Calculated properties

With HSE06 hybrid DFT, we obtain for rhombohedral HgPAs [R3m, rhombohedral] a calculated band-gap energy of 0.56 eV.